DFT results

1. RhNiAl2 in P4/mmm, neutral Rh-on-Al antisite (site 1 of 2), 24-atom cell, from the pure elements: r2SCAN+rVV10 formation energy 1.87 eV
2. CsCl-type RuSi, lithium dopant on a ruthenium site, site fraction 1/16: HSE03 electronic density of states near the Fermi level (within about 0.4 eV) 0.166 states/eV per atom
3. BaO in P63/mmc: HSEsol calculated energy band gap 3.36 eV; vs expt.: BaO (rocksalt, Fm-3m): band gap 4.0 eV
4. cubic PtTl$_{2}$Cl$_{6}$(111) surface in Fm$\bar{3}$m, film thickness 22.4 Å: HSE12s ionisation energy 7.79 eV
5. SnPt3S8, neutral Sn-on-Pt antisite (site 1 of 2) in a sheet, 36-atom cell: vdW-DF-cx EA 4.71 eV
6. trigonal Ga$_{2}$Cu$_{6}$CdMg$_{3}$ in P3m1: HSE06 (remark: doubtful: it includes the strain energy of another functional's geometry) ΔH$_{mix}$ relative to Mg$_{2}$Cu$_{3}$Ga (P63/mmc) and Cd$_{2}$Cu$_{3}$Ga (P63/mmc) -7.709 meV atom⁻¹
7. rhombohedral InSbS$_{2}$ in R$\bar{3}$m: HSE06 calculated energy band gap 0.00 eV
8. orthorhombic RhMo$_{2}$Ta$_{3}$ in Cmmm: PET-OMAD-S (machine-learned potential) formation energy -0.31 eV atom⁻¹
9. tetragonal WMoAgLaO$_{8}$ in I$\bar{4}$: LDA (remark: doubtful: it includes the strain energy of another functional's geometry) formation energy -2.49 eV atom⁻¹
10. cubic IrFeTiHf in F$\bar{4}$3m: OFR2 (remark: doubtful: it includes the strain energy of another functional's geometry) formation energy -0.66 eV atom⁻¹
11. Rb2NiCl5 in I4mm, (100) surface, 14.1 Å film: r2SCAN EA 6.02 eV
12. AgInSe2 in R-3m, Cl substituting for Se, 1 in 26: HSE06 (remark: doubtful: it includes the strain energy of another functional's geometry) substitution energy -1.20 eV